Simulation summary

- β-N4Si3, Fe at the Si position (FeSi), charge +1, spin 5/2, about Cs symmetry, nucleus: N with 2 Si at 1.74 Å and 1 Fe at 1.85 Å, 1.85 Å from the atom with the most spin: DD-PBE0 on HSE06 geometries (remark: a state with opposed spins is lower; not HSE06's ground state) ¹⁴N isotropic hyperfine coupling constant 2.22 MHz, ¹⁴N dipolar HFCC A_dip (A∥ = A_iso + 2A_dip) -3.52 MHz, ¹⁴N quadrupole coupling constant e²qQ/h 3.06 MHz, site spin magnetisation (Voronoi-cell integration) -0.196 electrons